Formula	System	Method	Remark	Infrared intensity (per cell, field normal to the surface) [km/mol]
α-cristobalite SiO2(101) with 4.9 single silanols per nm²	band of the O-H stretch of hydrogen-bonded OH bonded to Si (2 modes per cell) at the reacting site before the step Hf-O-H* + InMe3 → Hf-O-InMe2* + CH4 (earlier: HfCl4 binds at O-H and loses Cl as HCl, then H2O replaces the grafted group's Cl with OH, releasing HCl (three times)), 1.6 nm² cell	rev-vdW-DF2	not checked against measurements	440